Computed values

LiO8 (P-1) by DFT-r2SCAN → electronic density of states near the Fermi level (within about 0.4 eV) 0.300 states/eV per atom
triclinic tantalum tin selenide (Ta2Sn3Se10) (No. 2), neutral Se-on-Sn antisite (SeSn) (site 2 of 2), 30-atom cell by vdW-DF-cx → electronic density of states near the Fermi level (within about 0.4 eV) 0.267 states/eV per atom
tetragonal Ca-Rh-Al compound CaRhAl5 (No. 123), substitutional La impurity at the Ca site (LaCa), 1 in 4 by TM → electronic density of states near the Fermi level (within about 0.4 eV) 0.326 states/eV per atom
monoclinic Sc-Ir-Ga compound Sc3IrGa3 (No. 12), neutral missing Ga atom (VGa) (next to 1 Ga, 1 Ir and 7 Sc), 42-atom cell by mBEEF → electronic density of states near the Fermi level (within about 0.4 eV) 0.676 states/eV per atom